Ba2IrO4 in I4/mmm, (101) surface, ending in half a plane of Ba over O by r²SCAN -> mean specific surface energy 0.94 J m⁻², mean direction-averaged surface stress (tensile positive) 2.2 N/m
CsTiF4 in P4/nmm, (100) surface, terminated by a half layer of CsF, with F beneath by r2SCAN+U -> mean specific surface energy 0.48 J m⁻², E − E_VBM of occupied surface states 0.58 eV, mean direction-averaged surface stress (tensile positive) 0.0 N/m
Mn5GaSe8 in F-43m, (111) surface, terminated by a half layer of Se, with Se and 3 Mn beneath and, on the other side, terminated by a half layer of Se, with Ga beneath by r²SCAN -> mean specific surface energy 0.54 J m⁻², mean direction-averaged surface stress (tensile positive) 0.6 N/m
TiTaGe2Sb2 in P4mm, (101) surface, ending in half a plane of Sb over Ge and, on the other side, ending in half a plane of Sb over Sb by r²SCAN -> mean specific surface energy 1.39 J m⁻², mean direction-averaged surface stress (tensile positive) 1.5 N/m
RuIr2 in P-3m1, (10-10) surface, ending in Ru over Ir and, on the other side, ending in Ir over Ir by r²SCAN -> mean specific surface energy 3.13 J m⁻², mean direction-averaged surface stress (tensile positive) 3.2 N/m
CdZnSi2As4 in I-4, (001) surface, terminated by a half layer of CdSi, with 2 As beneath by r²SCAN -> mean specific surface energy 0.93 J m⁻², energy of the lowest unoccupied surface state below the CBM 0.54 eV, mean direction-averaged surface stress (tensile positive) 1.5 N/m
Zn2Ge2AsP3 in C2, (11-1) surface, ZnGeAsP-terminated, with ZnGeP2 beneath and, on the other side, ZnGeP2-terminated, with ZnGeAsP beneath by r²SCAN -> mean specific surface energy 0.83 J m⁻², energy of the lowest unoccupied surface state below the CBM 0.70 eV, mean direction-averaged surface stress (tensile positive) 0.7 N/m
Ba3Lu2O7 in I4/mmm, (105) surface, terminated by 4 O (out of 5 O), with Ba beneath and, on the other side, terminated by O (out of 5 O), with Ba beneath by r²SCAN -> mean specific surface energy 0.83 J m⁻², mean direction-averaged surface stress (tensile positive) 0.2 N/m
Ba4RhAuZn2 in P-6m2, (0001) surface, Ba-terminated, with RhZn beneath and, on the other side, Ba-terminated, with AuZn beneath by r2SCAN+rVV10 -> mean specific surface energy 0.27 J m⁻², cleavage energy Ecl 34.1 meV/Å², mean direction-averaged surface stress (tensile positive) -0.2 N/m
In2SnTe in I-42d, (101) surface, terminated by a half layer of In, with Sn beneath and, on the other side, terminated by a half layer of In, with Te beneath by r2SCAN+rVV10 -> mean specific surface energy 0.55 J m⁻², mean direction-averaged surface stress (tensile positive) 0.8 N/m
CaSnO3 in Cmcm, (001) surface, ending in O over Sn and, on the other side, ending in CaO over O by r²SCAN -> mean specific surface energy 1.42 J m⁻², E − E_VBM of occupied surface states 0.50 eV, energy of the lowest unoccupied surface state below the CBM 0.13 eV, mean direction-averaged surface stress (tensile positive) -0.5 N/m
beta-YAl3, (01-12) surface, Al-terminated, with Y beneath and, on the other side, terminated by 2 Al, with YAl beneath by r²SCAN -> mean specific surface energy 1.26 J m⁻², mean direction-averaged surface stress (tensile positive) 1.4 N/m
MgZrNi2Bi2 in I-42d, (001) surface, ending in 2 Ni over MgZrBi2 and, on the other side, ending in MgZrBi2 over 2 Ni by r²SCAN -> mean specific surface energy 1.37 J m⁻², mean direction-averaged surface stress (tensile positive) 0.2 N/m
MnCu4In in P63mc, (10-11) surface, ending in Mn over 2 Cu and, on the other side, ending in MnCu over Cu by r²SCAN -> mean specific surface energy 1.53 J m⁻², mean direction-averaged surface stress (tensile positive) 0.7 N/m
SrPtGe3 in I4mm, (001) surface, Sr-terminated, with Ge beneath and, on the other side, Pt-terminated, with 2 Ge beneath by r²SCAN -> mean specific surface energy 1.13 J m⁻², mean direction-averaged surface stress (tensile positive) -0.1 N/m
Ba4SrCa8 in R-3m, (10-11) surface, ending in Ca over Sr and, on the other side, ending in Ba over Ca, Ca, Ba, Ca, Ca, Ba, Ca and Ca by r²SCAN -> mean specific surface energy 0.48 J m⁻², mean direction-averaged surface stress (tensile positive) 0.2 N/m
Sr6Rh5O15 in R32, (21-31) surface, terminated by O (out of RhO2), with Sr (out of SrO), a half layer of O, Rh, SrO, RhO, 2 O and RhO2 beneath and, on the other side, Sr-terminated, with SrO, a half layer of O, O, Rh, O (out of SrO), O, RhO (out of RhO2) and SrO beneath by r²SCAN -> mean specific surface energy 1.12 J m⁻², mean direction-averaged surface stress (tensile positive) 1.1 N/m
Mo3Cr2MnB4 in Amm2, (113) surface, Cr-terminated, with MoB2 beneath and, on the other side, MoB-terminated, with B beneath by r²SCAN -> mean specific surface energy 2.86 J m⁻², mean direction-averaged surface stress (tensile positive) 2.2 N/m
Ca4AuSn3 in P4/mmm, (001) surface, terminated by a half layer of Ca, with Sn, Ca and Au beneath and, on the other side, terminated by a half layer of Ca, with Sn and Ca beneath by r²SCAN -> mean specific surface energy 0.94 J m⁻², mean direction-averaged surface stress (tensile positive) -0.4 N/m
Cu2O in P21/m, (11-1) surface, ending in half a plane of O over 2 Cu by r²SCAN -> mean specific surface energy 0.55 J m⁻², mean direction-averaged surface stress (tensile positive) 0.3 N/m
SrIrIn5 in P4/mmm, (001) surface, SrIn-terminated, with 2 In beneath and, on the other side, terminated by 2 In, with Ir beneath by r²SCAN -> mean specific surface energy 0.68 J m⁻², mean direction-averaged surface stress (tensile positive) 1.3 N/m
Ca2Mn3CuGe4 in P-4m2, (001) surface, ending in Ge over 2 Mn and, on the other side, ending in Ca over Ge and MnCu by r²SCAN -> mean specific surface energy 1.25 J m⁻², mean direction-averaged surface stress (tensile positive) 0.0 N/m
La2MgPd2 in P4/mbm, (110) surface, ending in La over 2 Mg and, on the other side, ending in Pd over La2Pd2 by r²SCAN -> mean specific surface energy 1.07 J m⁻², mean direction-averaged surface stress (tensile positive) 0.4 N/m
Cu3SiO4 in I-42m, (111) surface, ending in O over O and, on the other side, ending in O over 2 Cu, 2 O, CuSi and O by r²SCAN -> mean specific surface energy 0.81 J m⁻², mean direction-averaged surface stress (tensile positive) 0.8 N/m
NdRhSi3 in I4mm, (101) surface, ending in Nd over Si and, on the other side, ending in Si over Si and Rh by r²SCAN -> mean specific surface energy 1.42 J m⁻², mean direction-averaged surface stress (tensile positive) 1.4 N/m
Ca4Ag3Sn in R-3m, (0001) surface, Ag-terminated, with Ca, Ag, Ca and Sn beneath and, on the other side, Ca-terminated, with Ag, Ca and Sn beneath by r²SCAN -> mean specific surface energy 0.75 J m⁻², mean direction-averaged surface stress (tensile positive) 0.5 N/m
Heusler Ni2MnSb in Fm-3m, (111) surface, Ni-terminated, with Sb beneath and, on the other side, Mn-terminated, with Ni beneath by r²SCAN -> mean specific surface energy 1.34 J m⁻², mean direction-averaged surface stress (tensile positive) 1.1 N/m
BaBiO3 in Pm-3m, (210) surface, ending in O (out of BiO2) over BaO and, on the other side, ending in BiO (out of BiO2) over BaO by r²SCAN -> mean specific surface energy 0.58 J m⁻², mean direction-averaged surface stress (tensile positive) 1.2 N/m
Fe3NiAl4 in P4/mmm, (001) surface, Al-terminated, with Fe, Al, Fe, Al and Fe beneath and, on the other side, Ni-terminated, with Al beneath by r²SCAN -> mean specific surface energy 2.65 J m⁻², mean direction-averaged surface stress (tensile positive) 2.6 N/m
G-phase Zr6Co7Al16, (100) surface, terminated by 4 Al, with Zr beneath and, on the other side, terminated by 4 Al, with Zr4Co3 beneath by r²SCAN -> mean specific surface energy 2.13 J m⁻², mean direction-averaged surface stress (tensile positive) 1.1 N/m
Hf in P63/mmc, (0001) surface, Hf-terminated, with Hf beneath by r²SCAN -> mean specific surface energy 1.85 J m⁻², mean direction-averaged surface stress (tensile positive) 1.6 N/m
In6Se7 in P21/m, (001) surface, ending in Se over In and Se and, on the other side, ending in InSe over In by r2SCAN+rVV10 -> mean specific surface energy 0.34 J m⁻², mean direction-averaged surface stress (tensile positive) 0.5 N/m